| crystal | space group | system | functional | nearest-neighbor distance of Sc in the bulk [angstrom] | Löwdin atomic charge on Sc (bulk) [e] |
|---|---|---|---|---|---|
| Ta (tantalum metal) | Im-3m | Sc on Ta's site at the ⟨100⟩ edge dislocation, Burgers vector ⟨100⟩, line along ⟨011⟩, glide plane (011), one defect per 9.3 Å of line | PBEsol | 2.90 | 0.31 |